formula & symmetry & case & theory & result & experiment \\
\hline
orthorhombic gallium sesquioxide & #62 & - & TPSSh & theoretical smallest direct gap 2.770 eV & Ga2O3 (β, C2/m): smallest direct gap = 4.9 eV (ARPES) \\
cubic Pd$_{3}$Al & #221 & - & DFT (PBEsol) & formation energy -0.6 eV per atom & - \\
orthorhombic SrCaAg$_{4}$Ge$_{2}$S$_{8}$ & #16 & - & HSE06 hybrid DFT & formation energy -0.8 eV per atom & - \\
cubic Pt$_{7}$Cu & #225 & biaxial ε$_{∥}$ = +3%, (001) plane & GFN1-xTB (tight binding) & energy relative to the unstrained cell 9.734 meV/atom; mean in-plane stress, positive in tension 2.258 GPa & - \\